Simulation summary

When monoclinic AlIn₄P₃N₂ (space group Cm) is calculated with r2SCAN meta-GGA, the average distance from P to its 4 nearest neighbors is 2.486 Å and the average distance from N to its 4 nearest neighbors is 2.182 Å.
We ran r2SCAN meta-GGA on rhombohedral AlB₃As₄ (space group R3m) (external pressure of 4 GPa) and found that its relative volume change is -3.282 %.
We ran HSE06 hybrid DFT on cubic ZnZr₃ (space group Pm3̄n) and found that its density of states N(E) averaged over approximately EF ± 0.2 eV is 0.774 states/eV per atom.
We ran GW (G0W0 from HSE06) on orthorhombic MgCu₂GeS₂Te₂ (space group Fmm2) and found that its computed smallest valence-to-conduction band gap at the same k-point is 1.198 eV.
We ran MS-PBEl on tetragonal PtRu (space group P4/nmm) and found that its heat of formation is -0.05 eV/atom.
When MgAg2GeSe4 (space group I-42m) (on the lattice of MgAg2SnSe4) is calculated with r2SCAN meta-GGA (remark: without LO-TO splitting), the ω_max(Γ) is 271 cm^-1.
When trigonal Al₉CuRh₂ (space group P3̄m1) is calculated with PET-OMat-S (machine-learned potential), the lowest zone-center optical phonon frequency (negative if imaginary) is 93.85 cm^-1.
When SrMgAsI (space group R-3m) is calculated with HSE06+D3(BJ), the heat of formation is -1.53 eV/atom.
We ran rVV10 on rhombohedral tantalum disulfide (TaS₂) (space group R3̄m) and found that its lowest zone-center optical phonon frequency (negative if imaginary) is 204.9 cm^-1.
We ran PET-MAD-S 1.6 (machine-learned potential) on tetragonal Ga₄Ta₃HfSb₄ (space group I4mm) and found that its volume is 19.7 Å3/atom.
When tetragonal TiSrSb (space group I4/mmm) (+1% biaxial strain parallel to (110), zero out-of-plane strain) is calculated with HSE06 hybrid DFT, the lowest zone-center optical phonon frequency (negative if imaginary) is 80.39 cm^-1.
We ran HSEsol on orthorhombic Cu₅Cr (space group Cmmm) (remark: not the ground state) and found that its density of states N(E) averaged over approximately EF ± 0.2 eV is 0.252 states/eV per atom, its spin polarisation near the Fermi level is -17.02 % and its maximum spin magnetic moment on a single atom is 3.838 Bohr magnetons.
We ran DFT-LDA on Ti3VGa2N2 (space group P3m1) and found that its density of states N(E) averaged over approximately EF ± 0.2 eV is 0.522 states/eV per atom.
When rhombohedral YAgTe₂ (space group R3m) is calculated with vdW-DF2, the volume is 40.1 Å3/atom.
When PbZnS2 (space group Pmn21) (at 4 GPa) is calculated with DFT-LDA, the volume is 19.8 Å3/atom.
When tetragonal CuLa₂LiO₂Se₂ (space group P4̄m2) (lattice parameters set to LiLa₂CuO₂S₂ values) is calculated with r2SCAN meta-GGA (remark: doubtful: two programs disagree under PBEsol), the linear birefringence (e-ray index minus o-ray index) is -0.124.